Simulation summary

| Formula | Symmetry | Case | Method | Remark | Result |
|---|---|---|---|---|---|
| Ge dangling bond (backed by two Si and one Ge) with P in place of the Ge near the interface of SiO2 on relaxed Si0.5Ge0.5(001) | - | located in Si<sub>0.5</sub>Ge<sub>0.5</sub>, interface 2 at a distance of 0.5 Å | hybrid DFT (HSE06) | one site in one model; shallow levels aren't counted | stable charge across the gap of Si0.5Ge0.5 0.00 e |
| Si0.5Ge0.5(100)-(2×1), with one Cl on each dimer atom | - | etch step (*Ge)2SiCl2 → the surface without it + SiCl2(g) (SiCl2 leaving; once the site has reacted with 1 Cl2), at the Si that starts bonded to Cl at 2.03, Cl at 2.09, Ge at 2.37 and Ge at 2.43 Å, whose 2.37 Å bond breaks, whose 2.43 Å bond breaks, 1.22 nm² cell | RPBE//r2SCAN+rVV10 | r2SCAN+rVV10 missed its lab check on desorption; includes the strain of a crowded layer; one random arrangement of the alloy | reaction energy (to the separated products) -0.63 eV |
| ZrO<sub>2</sub>, tetragonal, S.G. P42/nmc, cation sites 3.12% Ca and 3.12% W | - | 0 GPa, Zr<sub>30</sub>CaWO<sub>64</sub> quasirandom supercell, single configuration | DFT (LDA) | not checked against measurements | shortest edge of the pseudocubic cell 5.037 Å; middle edge of the pseudocubic cell 5.049 Å; longest edge of the pseudocubic cell 5.104 Å |
| non-crystalline In-Zn oxide of metal composition In:Zn = 5:1 | - | O atom (bonded to 4 In; 3.32 Å from the defect) at interstitial H (charge +1; as a hydroxyl; nearest metals In at 2.5 Å, In at 2.6 Å, In at 2.7 Å, In at 2.8 Å and In at 3.2 Å) | DFT (r2SCAN) | such values missed their lab check; a learned potential made the glass | quadrupole coupling C_Q of ¹⁷O 1.46 MHz; field-gradient asymmetry η 0.35 |
| non-crystalline Ga-Zn oxide of metal composition Ga:Zn = 1:2 | - | O atom (bonded to 1 Ga and 3 Zn; 3.37 Å from the defect) at an O vacancy (charge +2; the missing O was bonded to 4 Zn; nearest metals Zn at 2.2 Å, Zn at 2.6 Å, Zn at 2.8 Å, Ga at 3.1 Å and Zn at 3.3 Å) | HSE06 on r2SCAN geometries | such values missed their lab check; a learned potential made the glass; includes a lasting rearrangement of the glass | quadrupole coupling C_Q of ¹⁷O -1.60 MHz |
| the aqueous cleavage of the Ti-N bond of Ti(OH)3-NHTi(OH)3 (a cluster model of the oxidised surface of a nitride of Ti) by HBr | - | 3 further explicit waters, etchant at 1 mol/L, its parts already together, a path on which the metal first binds the new group | ωB97M-V/C-PCM//B3LYP-D4 | this method missed its lab check; rough, as its top isn't a saddle; the metal has fewer neighbors than in many solids, so may react far more easily than its film; the metal may hold too few waters; ωB97M-V's barriers on metals are below measured ones; forms with a further bridge, which can be much lower, were left out | Gibbs energy barrier at 25 °C (largest rise from the reactants or any minimum reached first) 30.4 kJ/mol; log10 of the Eyring rate per bond in s⁻¹ (25 °C, 1 mol/L of preassociated etchant) 7.5 |
| HfZrO4 | Pc | Mn on Hf's site, polar orthorhombic phase, Hf and Zr in alternate (001) planes, charge +1, spin 2, about C1 symmetry, nucleus: O with 1 Mn at 1.87 Å and 2 Zr at 2.07 to 2.22 Å, 1.87 Å from the atom with the most spin | DD-PBE0 on HSE06 geometries | a state with opposed spins is lower; the ground state is unsure | isotropic ¹⁷O hyperfine coupling a -0.98 MHz; axial ¹⁷O hyperfine coupling b (A∥ = a + 2b) 3.09 MHz; quadrupole coupling eQVzz/h of ¹⁷O -4.82 MHz; net spin on the atom (in its Voronoi cell) 0.016 electrons |
| amorphous multicomponent oxide with In, Ga and Zn cations in a mole ratio of 2:1:3 | - | Zn atom (neighbours O at 1.90, 1.93, 1.95 and 1.98 Å; nearest metal Zn at 2.87 Å), melt-quench model no. 7, without defects | r2SCAN ΔSCF | not checked against measurements; a learned potential made the glass | core-level Zn 2p binding-energy shift (relative to its element's mean in the defect-free film) -0.01 eV |
| BH<sub>2</sub>* dissociation to BH* + H* at the (100) surface of rhodium | - | - | RPBE//rev-vdW-DF2 | - | activation barrier from the adsorbed reactant 0.11 eV |
| interstitial hydrogen near the interface between Al<sub>2</sub>O<sub>3</sub> and Ge(001) | - | 0.2 Å into the Ge from interface 1, the upper (001) face of Ge against Al2O3, bonded to 1 O at charge +1, bonded to 1 Ge at charge -1 | TASK | one site in one model; one charge is only metastable; not converged with the cell's size; the same calculation in HSE06 missed its lab check | transition level above valence band of Ge (0/-1) -0.03 eV |
| the reaction Si3H8* → SiH3SiHSiH3* + H* on Ru/Si-terminated CsCl-type RuSi(110) precovered with 3.1 PF3 per nm² | - | 0.97 nm² cell | harmonic transition-state theory on rev-vdW-DF2 | this method missed its lab check on clean surfaces' barriers; an adsorbate has partly split; an adsorbed state may be short-lived | log10 of the backward rate constant in s⁻¹ (300 °C, per site at unit coverages) 6.6 |
| Si dangling bond with three Si back-bonds in the near-interface region of Si(001) covered by HfO<sub>2</sub> | - | 0.6 Å into the Si from interface 1, the upper (001) face of Si against HfO2, total charge 0, reaction: Si-H + NH3 → Si-NH2 + H2 | r2SCAN + transition-state theory with a kT/h prefactor | one path at one site in one model; the bonds that change differ from those named; not checked against measurements | log10 of the zero-point-corrected forward rate per second (at 125 °C) 9.5; log10 of the zero-point-corrected forward rate per second (at 400 °C) 11.1; log10 of the zero-point-corrected reverse rate per second (at 125 °C) 5.2; log10 of the zero-point-corrected reverse rate per second (at 400 °C) 8.6 |